First-principles data

## Mg₂PbCl₆ in P-31m, no. 162, +3% biaxial strain parallel to (0001), zero out-of-plane strain
TM results
remark: doubtful
hole mass (harmonic mean over directions): 1.187 m_e

## ordered SnS₁.₅Se₀.₅ in P-1, no. 2
r²SCAN+D3(BJ) results
hole mass (harmonic mean over directions): 1.762 m_e

## C₄H₆O₂ in P2₁/c, no. 14, P = 6 GPa
r²SCAN+D3(BJ) results
hole mass (harmonic mean over directions): 2.896 m_e

## TlHBr₂ in I4/mcm, no. 140, [110]–[001] shear strain: +1.5%
DFT-LDA results
hole mass (harmonic mean over directions): 0.629 m_e

## C16H4Br4N4 in P-1, +1.2% biaxial strain in the (100) plane
vdW-DF2 results
hole mass (harmonic mean over directions): 1.368 m_e

## Zn₆S₅Te in C2, no. 5
GGA-PBEsol results
hole mass (harmonic mean over directions): 0.337 m_e

## cubic BaTiO3 in Pm-3m, -2.4% biaxial strain in the (001) plane, other dimensions held
r2SCAN meta-GGA results
remark: doubtful
hole mass (harmonic mean over directions): 1.170 m_e
energy relative to the unstrained cell: 22.30 meV/atom

## C₆H₄F₄Br₂N₂ in P-1, no. 2
HSE06+D3 results
remark: doubtful
hole mass (harmonic mean over directions): 2.114 m_e

## CsBr in Pm-3m, on the lattice of TlBr
DFT-LDA results
hole mass (harmonic mean over directions): 0.644 m_e

## Ca₂PbI₆ in P-31m, no. 162
r²SCAN+D3(BJ) results
hole mass (harmonic mean over directions): 1.479 m_e
shear modulus (Hill average): 7.28 GPa
Young's modulus (Hill average): 18.44 GPa
elastic constant C11: 30.72 GPa
elastic constant C12: 8.67 GPa

## SrZrF₆ in Fm-3m, no. 225
r2SCAN meta-GGA results
remark: doubtful
hole mass (harmonic mean over directions): 6.125 m_e

## COSe in R3m, no. 160, P = 4 GPa
rev-vdW-DF2 results
hole mass (harmonic mean over directions): 1.531 m_e